Calculated properties

Calculations on cubic Y6MgTe8 (No. 225) with r2SCAN+rVV10 yield a NN Mg–Te separation of 3.02 Å and a NN Y–Te separation of 3.06 Å.
With DFT (r2SCAN), we obtain for orthorhombic YAlSn (No. 63) a NN Al–Sn separation of 2.90 Å and a NN Y–Sn separation of 3.10 Å.
Calculations on hexagonal La6NiSn2 (No. 189) with DFT (r2SCAN) yield a NN La–Ni separation of 2.94 Å and a NN La–Sn separation of 3.39 Å.
With DFT (r2SCAN), we obtain for Ti3Mn2Co (P4/mmm) a NN Ti–Mn separation of 2.56 Å and a NN Ti–Co separation of 2.59 Å.
With r2SCAN+U, we obtain for trigonal NaScPuCl6 (No. 163) a NN Sc–Cl separation of 2.52 Å, a NN Pu–Cl separation of 2.83 Å and a NN Na–Cl separation of 2.86 Å.
With r2SCAN+rVV10, we obtain for C14H12Cl2F3NO5 (P1) a NN H–N separation of 1.02 Å, a NN C–H separation of 1.08 Å, a NN C–O separation of 1.21 Å, a NN C–F separation of 1.34 Å, a C–C nearest-neighbor distance of 1.38 Å and a NN C–Cl separation of 1.73 Å.
Calculations on monoclinic V2CoPt2 (No. 12) with DFT (r2SCAN) yield a NN V–Pt separation of 2.59 Å and a NN V–Co separation of 2.61 Å.
Calculations on monoclinic TlPbHgCl5 (No. 15) with r2SCAN+rVV10 yield a NN Hg–Cl separation of 2.52 Å, a NN Pb–Cl separation of 2.79 Å and a NN Tl–Cl separation of 3.01 Å.
Calculations on rhombohedral K4LiCe3S8 (No. 166) with r2SCAN+rVV10 yield a NN Ce–S separation of 2.75 Å, a NN Li–S separation of 2.84 Å and a NN K–S separation of 3.15 Å.
Calculations on cubic AcH2 (No. 225) with DFT (r2SCAN) yield a NN Ac–H separation of 2.56 Å.
Calculations on C14H12CdN8S2 (P-1) with r2SCAN+rVV10 yield a NN C–H separation of 1.08 Å, a NN C–N separation of 1.17 Å, a NN C–S separation of 1.63 Å and a NN Cd–N separation of 2.27 Å.
Calculations on monoclinic Ca3Au3Ga (No. 12) with DFT (r2SCAN) yield a NN Au–Ga separation of 2.55 Å, an Au–Au nearest-neighbor distance of 2.82 Å and a NN Ca–Au separation of 3.08 Å.